Computed values

r2SCAN+rVV10 predicts that an m-HfO₂ (111) slab in vacuum (P21/c, 5 cation layers) (49 Å² surface cell, 4 H₂O added to each of the top and bottom faces) (remark: the same calculation in HSE06 missed its lab check; sensitive to the arrangement of H; the k-mesh can miss a band edge) has a depth of the bulk valence band maximum below the average of the two surface vacuum levels of 6.30 eV.